Calculated properties

Q: What does PBEsol give for ordered Al0.25Ga0.75N (P-43m, #215) (using the Sc3AlN4 cell parameters) (remark: without LO-TO splitting)?
A: The ω_max(Γ) is 560 cm^-1.

Q: What does HSE06@PBE give for ZnPbO2 (P4mm, #99)?
A: The calculated VBM–CBM gap is 2.98 eV.

Q: What does PBEsol give for MgSb2 (P2_1/m, #11)?
A: The a-axis lattice constant is 4.579 angstrom, the b-axis lattice constant is 4.033 angstrom, the c-axis length is 8.442 angstrom, the volumetric mass density is 5.713 g/cm³, the mean nearest-neighbor separation is 2.929 angstrom and the lattice angle β of the conventional cell is 93.06 °.

Q: What does PBE+D3(BJ) give for Janus SnSSe (P3m1, #156)?
A: The volume is 23.9 Å3/atom.

Task: estimate the PBE result for AuGa2 (P4/mmm).
Answer: volumetric mass density 9.568 g/cm³, mean nearest-neighbor separation 2.626 angstrom, a-axis lattice constant 3.155 angstrom, c-axis length 5.865 angstrom and Au-site bond length averaged over the 12 nearest neighbours 2.905 angstrom

Task: estimate the LDA result for a sheet of antimony triiodide (biaxial strain ε∥ = -1.6%).
Answer: frequency of the lowest Γ-point optical mode (negative values denote imaginary frequencies) 29.46 cm^-1

Q: What does PBE+D3(BJ) give for NbW3Se6Te2 (Pm, #6) (+1.6% axial strain along [010] at fixed cross-section)?
A: The elastic strain energy is 2.662 meV atom⁻¹ and the uniaxial tensile stress (negative in compression) is 2.572 GPa.

Experiment gives Sb2S3 (orthorhombic, Pnma) a band gap of 1.7 eV (300 K).
Task: estimate the PBE+D3(BJ) result for Sb2S3 (R-3m).
Answer: calculated VBM–CBM gap 0.22 eV